ordered MoS₀.₅SeTe₀.₅, two-dimensional structure
functional: TASK
remark: doubtful
E_vac − E_CBM: 3.83 eV

NaYTl₂Cl₆(112̄0) surface in R3̄, #148, thickness t = 15.0 Å
functional: PBEsol
E_vac − E_CBM: 3.25 eV

silver gallium oxide(100) surface in Pna2₁, #33, thickness t = 5.5 Å
functional: r2SCAN
E_vac − E_CBM: 4.90 eV

ordered In₀.₅Ga₀.₅BAs₂(010) surface in P1, #1, thickness t = 9.2 Å
functional: BEEF-vdW
E_vac − E_CBM: 4.65 eV

RbNaSe in P4/nmm, (100) surface, 4.8 Å film
functional: MGGAC
E_vac − E_CBM: 0.56 eV

Rb₂HOCl(010) surface in P2₁/m, #11, thickness t = 8.8 Å
functional: LDA
E_vac − E_CBM: 1.46 eV

Fr2TeS2 in Cmc21, (110) surface, 19.2 Å film
functional: r2SCAN+rVV10
E_vac − E_CBM: 1.93 eV

C in Fd-3m, (111) surface, 8.2 Å film, hydrogen-capped
functional: optB88-vdW
E_vac − E_CBM: 1.27 eV

LiH2N, sheet
functional: LDA
E_vac − E_CBM: 1.74 eV

Ba₂MgH₆(111) surface in Fm3̄m, #225, thickness t = 4.6 Å
functional: rev-vdW-DF2
E_vac − E_CBM: 1.46 eV

Na₂HgF₄(001) surface in C2/m, #12, thickness t = 5.1 Å
functional: HSE06
E_vac − E_CBM: 3.26 eV

Al₃B₂As₅(112̄0) surface in R3m, #160, thickness t = 7.5 Å
functional: PBEsol
E_vac − E_CBM: 4.46 eV